Computed values

## CrWCl6 [P2/m]
r²SCAN+U+rVV10 results
density: 3.98 g/cm³
energy above competing phases: 3 meV/atom

## TiCoH [Pmma, orthorhombic]
r²SCAN results
density: 6.22 g/cm³
energy above competing phases: 18 meV/atom
cohesive energy: 4.31 eV/atom
states at Fermi level: 0.22 per eV per atom

## FeWN2 [P63/mmc, hexagonal]
PBE results
density: 11.30 g/cm³
energy above competing phases: 96 meV/atom
cohesive energy: 6.18 eV/atom
states at Fermi level: 0.50 per eV per atom

## NaFeO2 [I-42d, tetragonal]
r²SCAN+U results
density: 3.42 g/cm³
energy above competing phases: 13 meV/atom
observed: NaFeO2 (phase not stated): density 4.05 g/cm³

## RbKCoO3 [Cmcm, orthorhombic]
r²SCAN+U results
density: 3.80 g/cm³
energy above competing phases: 91 meV/atom

## La2Bi [I4/mmm, tetragonal]
r²SCAN results
density: 7.81 g/cm³
energy above competing phases: -31 meV/atom
cohesive energy: 4.30 eV/atom
states at Fermi level: 0.78 per eV per atom

## alpha-NaN3
r²SCAN+rVV10 results
density: 2.00 g/cm³
energy above competing phases: -17 meV/atom
cohesive energy: 4.05 eV/atom
observed: NaN3 (hexagonal, R-3m): density 1.846 g/cm³ (293 K)

## CaAl2O4 [Cmcm, orthorhombic]
r²SCAN results
density: 3.95 g/cm³
energy above competing phases: 90 meV/atom
cohesive energy: 6.18 eV/atom
observed: CaAl2O4 (orthorhombic): density 2.98 g/cm³ (single crystal)

## MnCrCl4 [Fdd2]
r²SCAN+U+rVV10 results
density: 3.12 g/cm³
energy above competing phases: 18 meV/atom

## NbVCl6 [P-31m, trigonal]
r²SCAN+U+rVV10 results
density: 3.02 g/cm³
energy above competing phases: 41 meV/atom

## LaInS2 [R-3m, rhombohedral]
r²SCAN+rVV10 results
density: 4.63 g/cm³
energy above competing phases: 145 meV/atom
cohesive energy: 4.88 eV/atom

## AgFeO2 [I-4m2, tetragonal]
r²SCAN+U results
density: 5.33 g/cm³
observed: AgFeO2 (delafossite, R-3m): density 6.39 g/cm³ (single crystal, Berman balance in toluene)

## HgSe [Cmcm, orthorhombic]
r²SCAN+D4 results
density: 7.82 g/cm³
observed: HgSe (sphalerite, F-43m): density 8.25 g/cm³

## CsCl-type ZrCo
PBE results
density: 7.64 g/cm³
energy above competing phases: 35 meV/atom
cohesive energy: 5.91 eV/atom
states at Fermi level: 0.72 per eV per atom
observed: density 7.7 g/cm³

## BiMnO3 [Pnma, orthorhombic]
r²SCAN+U results
density: 8.50 g/cm³
observed: BiMnO3 (perovskite): density 8.43 g/cm³ (from unit-cell volume)

## Co2VO5 [Cc, monoclinic]
r²SCAN results
density: 5.48 g/cm³
energy above competing phases: 70 meV/atom
cohesive energy: 5.33 eV/atom